RPBE//rev-vdW-DF2 gives the reaction RhCl(CO)2* → RhCl(CO)* + CO* on Si-terminated MnP-type RhSi(011) (axes b < a < c) precovered with 12.6 Si per nm² (1.58 nm² cell) (remark: the surface itself rearranges; an adsorbed state may be short-lived; it may split as it lands; the search may have missed a lower arrangement of the layer; only an estimate, as no saddle converged) an activation barrier from the adsorbed reactant of 0.95 eV.
HSE06 hybrid DFT predicts that the phosphorus–lanthanum complex (P_Si–La_Hf) in zircon-type hafnium(IV) silicate (charge +1, spin 1/2, about C2v symmetry, nucleus: O with 1 Si at 1.61 Å and 2 Hf at 2.09 to 2.34 Å, 4.18 Å from the atom with the most spin, mean of 2 alike) has a net p spin on the atom (in its PAW sphere) of 0.069 electrons.
one-shot HSE06 on r2SCAN+rVV10 orbitals and geometries gives a free-standing rutile (P42/mnm) TiO2(110) slab with 6 cation layers (2×1 cell, bare, 1 Ba_Ti + 1 V_O per 38 Å² cell, dopants in the second cation layer) (remark: not checked against measurements; the k-mesh can miss a band edge) an ionisation energy (face near the dopants) of 8.65 eV and an ionisation energy (far face) of 8.34 eV.
HSE06 on r2SCAN geometries gives a Ga atom (bonded to 4 O; 3.06 Å from the defect) at an O vacancy holding two H (charge +2; as one H on metal and a hydroxyl; the missing O was bonded to 2 Ga and 1 Zn; nearest metals Ga at 1.8 Å, Ga at 2.1 Å, Zn at 2.5 Å, Ga at 2.9 Å and Ga at 3.1 Å) in amorphous Ga-Zn oxide (Ga:Zn = 5:1) (remark: such values missed their lab check; a learned potential made the glass) a quadrupole coupling C_Q of ⁷¹Ga of -8.8 MHz.